formula, system, theory, remark, "Et − Ev (+3/+1), a-InGa3Zn2O8 [eV]"
N_O point defect close to the interface of amorphous HfO2 on amorphous InGa3Zn2O8, "interface 1, depth 1.5 Å into a-InGa3Zn2O8, CN(Ga) = 2, CN(Hf) = 1", HISS, one site in one model; the glass itself may hold the carrier; a nearby site is lower; a lower state of another sort isn't counted; includes a wider rearrangement of the stack; not converged with the cell's size; an unsure charge correction; the same calculation in HSE06 missed its lab check, 3.36